First-principles data

| Crystal | Space group | Method | Elastic Debye temperature [K] |
|---|---|---|---|
| ordered Ga₁.₅Al₀.₅PN | Cmm2, No. 35 | PET-OMAD-S (machine-learned potential) | 496.5 |
| ordered Cd₀.₅Zn₀.₅SiP₂ | I4̄, No. 82 | DFT-PBEsol | 433.3 |